[transition-state theory on optB88-vdW//r²SCAN+rVV10 (no better than guessing on published processes)] bare tetragonal W2N(001), of the β-Mo2N type versus amorphous HfO2 with 6.7 OH per nm², initial uptake of tetrakis(dimethylamido)hafnium with no inhibitor, P_prec = 10 Pa (remark: r2SCAN+rVV10 missed its lab check on sticking probabilities; first steps on ideal surfaces, not a film's selectivity; one patch of a glass that a learned potential made; the slab has a lower form; this approach missed its lab check on selectivity; uptake on W2N(001) may be too high): log10(rate on W2N(001) / rate on HfO2) at 150 °C = 0.0, log10(rate on W2N(001) / rate on HfO2) at 250 °C = 0.0, log10(rate on W2N(001) / rate on HfO2) at 350 °C = 0.0